{"formula": "monoclinic Ta4CS5", "sg": "C2/m, #12", "case": "(100) surface plane, 14.6 Å film", "xc": "MS1", "remark": "doubtful: it includes the strain energy of another functional's geometry", "surface formation energy [J m-2]": 0.2}
{"formula": "trigonal AlTaN2", "sg": "P3m1, #156", "case": "(11-20) surface plane, 4.7 Å film", "xc": "AM05", "remark": "doubtful: it includes the strain energy of another functional's geometry", "surface formation energy [J m-2]": 1.7}
{"formula": "HfZrSn", "sg": "P4/nmm", "case": "(100) surface, 10.2 Å film", "xc": "PBEsol", "surface formation energy [J m-2]": 1.9}
{"formula": "TiAu2Zn2", "sg": "Cmcm", "case": "(001) surface, 8.6 Å film", "xc": "r²SCAN+SOC", "surface formation energy [J m-2]": 1.3}
{"formula": "cubic ThSe (thorium monoselenide)", "sg": "Pm-3m, #221", "case": "(110) surface plane, 15.3 Å film", "xc": "PBEsol", "surface formation energy [J m-2]": 1.2}
{"formula": "tetragonal GaZn2Y3", "sg": "P4/mmm, #123", "case": "(110) surface plane, 7.5 Å film", "xc": "r2SCAN", "surface formation energy [J m-2]": 1.1}
{"formula": "triclinic Sr2GeAsSb", "sg": "P-1, #2", "case": "(010) surface plane, 14.0 Å film", "xc": "rMS-RPBEl", "remark": "doubtful: it includes the strain energy of another functional's geometry", "surface formation energy [J m-2]": 0.2}
{"formula": "LaY2In", "sg": "I-4m2", "case": "(100) surface, 9.5 Å film", "xc": "vdW-DF-cx", "remark": "doubtful: it includes the strain energy of another functional's geometry", "surface formation energy [J m-2]": 1.2}
{"formula": "orthorhombic Y2Sb", "sg": "Pnma, #62", "case": "(001) surface plane, 14.4 Å film", "xc": "PBEsol", "surface formation energy [J m-2]": 1.0}
{"formula": "monoclinic RhNb", "sg": "P21/m, #11", "case": "(010) surface plane, 9.1 Å film", "xc": "HSE06", "remark": "doubtful: it includes the strain energy of another functional's geometry", "surface formation energy [J m-2]": 2.6}
{"formula": "orthorhombic CuY2O4", "sg": "Cmce, #64", "case": "(110) surface plane, 7.4 Å film", "xc": "SevenNet-l3i5 (machine-learned potential)", "surface formation energy [J m-2]": 1.4}
{"formula": "Rb2ReCl6", "sg": "Fm-3m", "case": "(111) surface, 23.0 Å film", "xc": "r2SCAN", "remark": "not the ground state", "surface formation energy [J m-2]": 0.1}